YAlGeO5 in Pbam, Sn substituting for Al, 1 in 4 by MACE-MPA-0 (machine-learned potential) -> substitution energy 4.92 eV
orthorhombic CN in #58, Se_N, substitution level 1/32 by optB88-vdW (remark: doubtful) -> calculated widest gap near the Fermi level 1.297 eV
chalcopyrite ZnSnAs₂ in #122 by DFT-r2SCAN -> lattice constant a 5.862 Å, lattice constant c 11.77 Å; vs observed: a = 5.851, c = 11.704 Å (chalcopyrite, 298 K)
Ti4Ta2CoNi in P4/mmm by DFT-PBEsol -> density of states within about 0.4 eV of the Fermi level 0.994 states/eV per atom, energy of mixing from Ti2TaNi and Ti2TaCo in the P4/mmm structure -1.766 meV/atom
cubic Cs₂SeCl₆ in #225, (110) surface plane, t_film = 14.5 Å by optB88-vdW -> calculated smallest direct gap 2.750 eV
hexagonal GdNiGa in #189 by SevenNet-0 (machine-learned potential) -> elastic constant C44 29.49 GPa, highest zone-centre vibration of the computed cell 187.2 cm⁻¹, Poisson's ratio (Hill average) 0.399, longitudinal speed of sound in a polycrystal 3.711 km/s, transverse speed of sound in a polycrystal 1.520 km/s, elastic Debye temperature 194.3 K
tetragonal Ni₃Sn in #139, (100) surface plane, t_film = 7.5 Å by DFT-r2SCAN -> surface energy 1.86 J/m²
tetragonal Sc₂NbZn in #123 by SevenNet-l3i5 (machine-learned potential) -> volume 20.0 Å³ per atom
TiV₂Mo, thin film exposing the (110) face, slab thickness of about 9 Å by HISS -> work function 4.61 eV
hexagonal Ti₃Ir₂Ge₃ in #189, Ga_Ge, substitution level 1/9 by DFT-HSE06 -> density of states within about 0.4 eV of the Fermi level 0.472 states/eV per atom
monoclinic Sn₂Ge₃C in #8, Cᵢ⁰, 30 atoms/cell by DFT-r2SCAN -> largest shift of a host atom 0.678 Å
NaSnF2Br in P21/m by DFT-HSE06 (remark: doubtful: it includes the strain energy of another functional's geometry) -> formation energy -2.09 eV per atom
MgY₂S₃, thin film exposing the (100) face, approximately 8 Å thick, {110} in cubic notation, with scandium replacing the outermost yttrium by DFT-r2SCAN -> work function 2.97 eV
orthorhombic MgCoF₄ in #65, +1% (001) epitaxial strain, {001} in tetragonal indexing by SCAN -> largest spin moment on one atom 2.771 μB
Sb2STe2 in P2/m, sheet, 1 layer by HSE06+D3 -> calculated band gap 0.79 eV
Sc3GaN4 in C2/m, neutral N vacancy (next to 1 Ga and 5 Sc), 32-atom cell, from the pure elements by PET-OMat-S (machine-learned potential) -> formation energy 3.18 eV
tetragonal TiNi₄P₂ in #136, (001) surface plane, t_film = 8.8 Å by DFT-r2SCAN -> surface energy 2.10 J/m²
tetragonal NiAuIn₄ in #123, V_Au⁰, 24 atoms/cell by DFT-HSE06 -> density of states within about 0.4 eV of the Fermi level 0.358 states/eV per atom
CsCl-type CaHg in #221, (110) surface plane, t_film = 7.9 Å by DFT-r2SCAN -> mean distance to the nearest neighbour 3.206 Å, distance between the film's outermost nuclei 5.291 Å, shortest distance between two atoms 3.165 Å
monoclinic Cs₂Rb₂AgAuP₂ in #5 by DFT-HSE06 -> shear modulus (Hill average) 6.88 GPa, Young's modulus (Hill average) 18.43 GPa, energy of mixing from CsRbAuP and CsRbAgP in the Ama2 structure -1.680 meV/atom, Poisson's ratio (Hill average) 0.339, longitudinal speed of sound in a polycrystal 2.390 km/s, transverse speed of sound in a polycrystal 1.180 km/s
BaIn2P2 in C2/m by PET-MAD-S 1.6 (machine-learned potential) -> shear modulus (Hill average) 32.16 GPa, Young's modulus (Hill average) 79.93 GPa, Poisson's ratio (Hill average) 0.243, longitudinal speed of sound in a polycrystal 4.320 km/s, transverse speed of sound in a polycrystal 2.518 km/s, elastic Debye temperature 273.6 K
Mg2SeI2 in R-3m, sheet, 2 layers by HSE12 -> ionization energy 6.95 eV
monoclinic Ga₃Al₂N₃Sb₂ in #8 by PET-OMat-S (machine-learned potential) -> volume 18.0 Å³ per atom
rhombohedral PtNi₂Cu₄ in #160 by rev-vdW-DF2 -> density of states within about 0.4 eV of the Fermi level 0.807 states/eV per atom, largest spin moment on one atom 0.009 μB
orthorhombic Hf₂PtSi₃ in #69 by DFT-PBEsol -> volume 16.4 Å³ per atom
monoclinic Gd₂Ge₂O₇ in #12, S_O (site 3 of 3), substitution level 1/21 by SevenNet-l3i5 (machine-learned potential) -> substitution energy 2.72 eV
trigonal PdNiIn₂Bi in #156, Niᵢ⁰, 30 atoms/cell by DFT-r2SCAN -> density of states within about 0.4 eV of the Fermi level 0.469 states/eV per atom
orthorhombic Li₂SrAsH in #63, V_Sr⁰, 40 atoms/cell by PBEsol+D3(BJ) (remark: doubtful) -> net spin moment of the cell 0.001 μB
orthorhombic MgAg₂GeS₄ in #31, Si_Ge, substitution level 1/4 by DFT (LDA) (remark: doubtful: it includes the strain energy of another functional's geometry) -> substitution energy -1.03 eV
Gd2Pd4Si3Ge in Amm2 by HISS -> magnetic moment 1.43 μB per atom
monoclinic Nb₆Mo₅Al in #12, V_Mo⁰ (site 2 of 3), relative to the pure elements, supercell of 24 atoms by PET-MAD-S 1.6 (machine-learned potential) -> formation energy 2.62 eV
orthorhombic Ba₃Au₄ in #71 by DFT (LDA) -> calculated band gap 0.00 eV